Simulation summary

Compound, Space group, System, Functional, Density of states within about 0.4 eV of the Fermi level [states/eV per atom]
PtAgF6, "P-31c, trigonal", "O replacing F, 8.33% O", HSE06, 0.252
Ba8Pd3P, "R-3m, rhombohedral", "As replacing P, 1 in 4", r²SCAN, 0.749
Ru4Ga, "I4/m, tetragonal", -, SOGGA, 1.155
CaLaNi4Ge2, "P-6m2, hexagonal", "neutral antisite Ca on the La sublattice, 32-atom cell", HSE06, 0.446
Y2Ni4CuP3, P-4m2, "neutral P vacancy (4-fold site), 40-atom cell", PBEsol, 0.592
Ti4PdCu, "P2/m, monoclinic", -, r²SCAN, 0.667
TaPd6Al, "P4/mmm, tetragonal", -, PBEsol, 0.207
TaCoAl5, P4/mmm, "Pd substituting for Co, 1 in 4", PBEsol, 0.495
Cu3AsS4, "I-42m, tetragonal", -, GAM, 0.191
TaSn3S8, P-3m1, "neutral Sn vacancy (site 2 of 2), 36-atom cell", r2SCAN+D3(BJ), 0.490
Ga16TaTe15, "P3m1, trigonal", -, SCAN+rVV10, 0.161
Ti3SiN2, "P63/mmc, hexagonal", -, r2SCAN+rVV10, 0.371